Simulation summary

At the HSE06 ΔSCF on r2SCAN+rVV10 geometries level, an N atom (in C2H6N; bonded to 2 C, and to C of the surface) of reacted SiMe3(NMe2) (split into C3H9Si (on O) and C3H9N (with CH3 from the slab, with no bond to the surface)) on α-cristobalite SiO2(101) with 4.9 OCH3 per nm² (coverage 0.61 per nm²) (remark: not checked against measurements; other products may be lower) shows a shift in nitrogen 1s binding energy from its value for N bonded to 2 C and one Si in N,N-dimethyltrimethylsilylamine vapour of 0.16 eV. At the r2SCAN ΔSCF on r2SCAN+rVV10 geometries level, an N atom (bonded to 2 C and Ta; one of 3 alike) of intact adsorbed Ta(NMe2)5 on bare (-111) surface of monoclinic HfO2 (surface concentration Γ = 0.76 nm⁻²) (remark: not checked against measurements; partly dissociated, with a bond stretched by over 18%) shows a core-level N 1s binding-energy shift relative to N bonded to 2 C and Ta in gaseous Ta(NMe2)5, a mean over 5 such atoms of 0.40 eV, an initial state contribution to the N 1s XPS shift relative to N bonded to 2 C and Ta in Ta(NMe2)5 vapour, mean of 5 such atoms of 1.41 eV and a core-hole screening contribution to the nitrogen 1s shift relative to N bonded to 2 C and Ta in gaseous Ta(NMe2)5, mean of 5 such atoms of -1.01 eV. At the PBEsol ΔSCF on r2SCAN geometries level, Ga on Al's site next to Mg on Al's site in wurtzite AlN (P63mc) (charge -1, atom: N with 2 Al at 1.83 Å, 1 Ga at 1.91 Å and 1 Mg at 2.01 Å, 1.9 Å from the defect) (remark: such values missed their lab check) shows an E_B(N 1s) − E_B(N 1s, perfect crystal) of -1.03 eV. According to PBEsol ΔSCF on r2SCAN+rVV10 geometries, an N atom (in C6H18HfN3; bonded to 2 C and Hf; accepting an H bond from N; one of 3 alike) of the adsorbed product of the step N-H* + HfCp(NMe2)3 → N-Hf(NMe2)3* + CpH on β-Si3N4 (0001) facet functionalized with NH2 at 6.0/nm² and NH at 6.0/nm² (surface concentration Γ = 0.67 nm⁻²) (remark: not checked against measurements; the product may have lower forms) has a N 1s CLS referenced to N bonded to 2 C and Hf in free CpHf(NMe2)3, average of 3 like atoms of -1.57 eV.